DFT results

CdK2O4Pb (space group P2/m) was studied in r2SCAN shifted to the HSE06 gap, where its long-wavelength refractive index equals 2.00, its clamped-ion dielectric permittivity ε(∞) equals 4.00, its index of refraction n for 589 nm light equals 2.09, its zero-frequency electronic birefringence Δn(0) equals 0.144, its Δn at 589 nm equals 0.165 and its direct absorption onset at α = 1 μm⁻¹ equals 3.01 eV.
EuPb (space group P4/mmm) was studied in r²SCAN, where its Im ε_inter at ħω = 0.5 eV equals 36, its Im ε_inter at ħω = 0.75 eV equals 43, its Im ε_inter at ħω = 1 eV equals 38, its Im ε_inter at ħω = 1.25 eV equals 22, its Im ε_inter at ħω = 1.5 eV equals 16 and its Im ε_inter at ħω = 2 eV equals 15.
Br2Cl4LiU (space group C2) was studied in r2SCAN+rVV10, where its magnetization M equals 0.00 μB per atom.
C15H14O4S (space group P-1) was studied in r2SCAN with spin–orbit coupling, where its spin splitting ΔEVB equals 0.00 meV, its valence-band spin-splitting constant equals 0.00 eV Å, its spin splitting ΔCB equals 0.00 meV and its spin-splitting strength α in the conduction band equals 0.00 eV Å.